DFT results

[revPBE] cubic Ag in No. 225, (110) slab, 8.5 Å film: workfunction = 4.0 eV [experiment: work function = 4.52 eV (single crystal, (110) face, photoelectric)]
[GGA-PBEsol] monoclinic GeSi4C in No. 8: shortest interatomic distance = 1.902 angstrom
[vdW-DF-cx] Zr2AlC MAX phase in P63/mmc, S substituting for C, 1 in 8: density of states N(E) averaged over approximately EF ± 0.4 eV = 0.423 states/eV per atom
[GGA-PBEsol] Na3LiCu4O4 in Imm2 (remark: doubtful: the cell and its end members may not have kept one structure): alloy formation enthalpy from the I4/mmm parent compounds LiCuO and NaCuO = 31.33 meV/atom
[GGA-PBE] scheelite-type CaMoO4 in No. 88, (001) slab, 8.7 Å film: electron affinity χ = 4.2 eV
[RPBE] orthorhombic Pt3Au in No. 65, Ag at the Pt position (AgPt) (next to 2 Au and 10 Pt), 4.17% Ag: density of states N(E) averaged over approximately EF ± 0.4 eV = 1.019 states/eV per atom
[r2SCAN+rVV10] trigonal Si3C in No. 156, neutral vacant Si site (VSi) (site 8 of 9), 36-atom cell: density of states N(E) averaged over approximately EF ± 0.4 eV = 0.142 states/eV per atom
[HSE] marcasite-type OsP2, (010) slab, 5.9 Å film: calculated Eg^dir = 1.164 eV
[MACE-MPA-0 (machine-learned potential)] La4Sb3 in I-43d, neutral B interstitial, 28-atom cell, La-rich: E_f = 1.6 eV
[revTPSS] NbFeSb in F-43m, (110) surface, 10.4 Å film (remark: doubtful: it includes the strain energy of another functional's geometry): E_surf = 2.3 J m-2
[PBEsol+D3] zinc blende AlAs, (110) slab, 4.1 Å film: electron affinity χ = 3.6 eV [experiment: AlAs (F-43m): electron affinity = 3.5 eV (300 K)]
[r²SCAN] cubic Mg2AgZn in No. 225, neutral antisite Mg on the Ag sublattice (MgAg), 32-atom cell, from the pure elements (remark: doubtful): E_f = 0.6 eV
[r²SCAN] monoclinic ordered MnS0.5Se0.5 in No. 12, Br at the Se position (BrSe), under +3.6% of biaxial strain in the (11-20) plane ({110} on the underlying cubic axes), 1 in 9 (remark: not the ground state): density of states N(E) averaged over approximately EF ± 0.4 eV = 0.273 states/eV per atom, near-EF spin polarization = -6.88 %, total magnetic moment per cell = 87.08 Bohr magnetons, maximum site-projected spin moment = 4.296 Bohr magnetons
[SevenNet-0 (machine-learned potential)] rhombohedral ordered GaAs0.8Sb0.2 in No. 160 (remark: without LO-TO splitting): highest phonon wavenumber at q = 0 (without LO–TO splitting) = 217 1/cm
[revTPSS] orthorhombic TiAl3 in No. 65, neutral antisite Al on the Ti sublattice (AlTi), 36-atom cell: density of states N(E) averaged over approximately EF ± 0.4 eV = 0.541 states/eV per atom
[r2SCAN+D3(BJ)] BiSbSeTe2 in P2/m: ΔHf = -0.3 eV per atom
[HSE] alpha-cristobalite SiO2 in No. 92, (100) slab, 7.5 Å film: electron affinity χ = 1.9 eV [experiment: SiO2 (amorphous): electron affinity = 0.9 eV (298 K)]
[PBE0@PBE] trigonal MoSeTe in No. 164, two-dimensional (2D) nanosheet, 2 layers: ionisation energy = 4.6 eV
[GGA-PBEsol] rhombohedral Ta3C2N in No. 155: calculated Eg = 0.0 eV
[GGA-PBE] MgZn, (100) film, about 8 Å thick ({11-20} on the underlying hexagonal axes), with Al for the outermost Mg: mean nearest-neighbour distance = 2.676 angstrom, thickness between the outermost atoms = 5.871 angstrom, minimum distance d_min from a substitution site to any atom in the rest of the slab = 2.621 angstrom
[SevenNet-0 (machine-learned potential)] cubic LaY3Al4O12 in No. 229: ΔHf = -3.3 eV per atom
[MACE-MPA-0 (machine-learned potential)] trigonal ordered Ga0.5Al0.5N in No. 156, Mn at the Al position (MnAl) (site 2 of 3), 1 in 12: substitutional energy = 3.2 eV
[rSCAN] orthorhombic In2Ga3N2As3 in No. 44, (100) slab, 3.9 Å film: workfunction = 4.6 eV
[PET-MAD-S 1.6 (machine-learned potential)] trigonal ordered CdSe0.5Te0.5 in No. 156, (11-20) slab, 9.1 Å film: E_surf = 0.2 J m-2